{"compound": "BaZrPd2Sb2", "space_group": "P-3m1", "method": "DFT-LDA", "calculated band gap E_g [eV]": 0.00}
{"compound": "CuIn5S4Se4", "space_group": "P-42m", "method": "SevenNet-0 (machine-learned potential)", "remark": "without LO-TO splitting", "top zone-centre optical mode [cm⁻¹]": 296}